First-principles data

| Compound | Space group | System | Theory | Result |
|---|---|---|---|---|
| MnGa | R-3m | Pb substituting for Ga (site 2 of 3), 1 in 13 | PBEsol | ΔE<sub>sub</sub> 1.70 eV |
| Mn<sub>2</sub>ZnGa | P4/mmm, #123 | neutral gallium vacancy, supercell of 32 atoms | PBEsol+DMFT | max. long-lived d moment (PM state) 3.191 μB; largest instantaneous d-shell magnetic moment 3.407 μB |